compound  symmetry  case  method  result  experiment
V2O5  No. 85  temperature: 300  r2SCAN+rVV10  r2SCAN Boltzmann-transport lattice thermal conductivity κ_l along the best-conducting direction at room temperature 4.90 W m-1 K-1; Tr(κ_L)/3 of the isotopically pure material at room temperature (BTE, r2SCAN functional) 3.85 W m-1 K-1; four-phonon contribution to the total scattering rate of heat-carrying phonons at room temperature (BTE, r2SCAN) 17.0 %; thermal-conductivity-weighted median phonon mean free path at room temperature from r2SCAN BTE calculations 5.2 nm; lattice thermal conductivity along the a axis at room temperature from the Boltzmann transport equation with r2SCAN 4.90 W m-1 K-1; b-axis lattice thermal conductivity at room temperature from the Boltzmann transport equation with r2SCAN 4.90 W m-1 K-1  V2O5 (Pmmn): thermal conductivity = 4.4 W/(m K) (298 K)
Sr4SiAs4  No. 218  -  r2SCAN+rVV10  r2SCAN Boltzmann-transport lattice thermal conductivity κ_l along the best-conducting direction at room temperature 2.24 W m-1 K-1  -
scheelite-type LiScF4  -  temperature: 300  r2SCAN  r2SCAN Boltzmann-transport lattice thermal conductivity κ_l along the best-conducting direction at room temperature 5.25 W m-1 K-1; Tr(κ_L)/3 of the isotopically pure material at room temperature (BTE, r2SCAN functional) 5.13 W m-1 K-1; four-phonon contribution to the total scattering rate of heat-carrying phonons at room temperature (BTE, r2SCAN) 7.1 %; thermal-conductivity-weighted median phonon mean free path at room temperature from r2SCAN BTE calculations 11.0 nm; lattice thermal conductivity along the a axis at room temperature from the Boltzmann transport equation with r2SCAN 5.04 W m-1 K-1; b-axis lattice thermal conductivity at room temperature from the Boltzmann transport equation with r2SCAN 5.04 W m-1 K-1  -
ZnCo2O4  Fd-3m  temperature: 300, grain: 1000  r2SCAN  r2SCAN Boltzmann-transport lattice thermal conductivity κ_l along the best-conducting direction at room temperature 57.68 W m-1 K-1; Tr(κ_L)/3 of the isotopically pure material at room temperature (BTE, r2SCAN functional) 60.11 W m-1 K-1; four-phonon contribution to the total scattering rate of heat-carrying phonons at room temperature (BTE, r2SCAN) 4.1 %; thermal-conductivity-weighted median phonon mean free path at room temperature from r2SCAN BTE calculations 217.7 nm; lattice thermal conductivity along the a axis at room temperature from the Boltzmann transport equation with r2SCAN 57.68 W m-1 K-1; b-axis lattice thermal conductivity at room temperature from the Boltzmann transport equation with r2SCAN 57.68 W m-1 K-1  -